First-principles data

According to MS1, ZrTiPt2Si2 (zirconium titanium platinum silicide) in P-4m2 has a calculated lowest direct bandgap of 1.421 eV.